Calculated properties

Compound & Case & Functional & Remark & Mean bond length of F bound to 1 cation (at the face with the higher vacuum level) [Å] & Mean Bader charge of F bound to 1 cation (at the face with the higher vacuum level) [e] & avg. F bond length (F CN = 2, higher-E_vac side) [Å] & Mean atoms-in-molecules (AIM) charge per F atom bonded to 2 cations at the face whose vacuum level lies higher [e] & avg. O bond length (O CN = 3, higher-E_vac side) [Å] & Mean atoms-in-molecules (AIM) charge per O atom bonded to 3 cations at the face whose vacuum level lies higher [e] \\
\hline
freestanding (101)-oriented tetragonal Hf0.5Zr0.5O2 (P42/nmc) thin film with a thickness of 5 cation layers & orientation referred to a 3.6 Å × 3.6 Å × 5.2 Å cell, cation planes alternately Hf and Zr, 1 surface O per 45 Å² on each face replaced with 2 F apiece & r2SCAN+rVV10 & not checked against measurements & 1.90 & -0.68 & 2.26 & -0.79 & 2.15 & -1.32 \\